Simulation summary

- PdAu4Zn3 in I4/mmm: r2SCAN electric field gradient Vzz at Au -8.15 ×10²¹ V/m², Au quadrupolar asymmetry parameter ηQ 0.17
- tetragonal CaIrSn in P4/nmm: r2SCAN electric field gradient Vzz at Ir 1.04 ×10²¹ V/m², Ir quadrupolar asymmetry parameter ηQ 0.00
- monoclinic FeN₂Se₂ in C2/m: r2SCAN+rVV10 electric field gradient Vzz at Se -11.1 ×10²¹ V/m², Se quadrupolar asymmetry parameter ηQ 0.65
- tetragonal YRhIrGa₂ in I4̄m2: r2SCAN electric field gradient Vzz at Ir 11.0 ×10²¹ V/m², Ir quadrupolar asymmetry parameter ηQ 0.00
- monoclinic Co₃Ni₄Ir in C2/m: r2SCAN electric field gradient Vzz at Ir -7.71 ×10²¹ V/m², Ir quadrupolar asymmetry parameter ηQ 1, magnitude of CQ(Ir) 152 MHz, highest ν_NQR(Ir) 87.7 MHz
- monoclinic PtCu₂Sn₈ in C2/m: r2SCAN electric field gradient Vzz at Pt 3.48 ×10²¹ V/m², Pt quadrupolar asymmetry parameter ηQ 0.35, Cu quadrupolar asymmetry parameter ηQ 0.19
- monoclinic Ba₄Pt₂Ga₃ in C2/m: r2SCAN electric field gradient Vzz at Pt 20.6 ×10²¹ V/m², Pt quadrupolar asymmetry parameter ηQ 0.04
- orthorhombic AuP₂ in Cmmm: r2SCAN electric field gradient Vzz at Au 37.2 ×10²¹ V/m², Au quadrupolar asymmetry parameter ηQ 0.18, magnitude of CQ(Au) 492 MHz, highest ν_NQR(Au) 247 MHz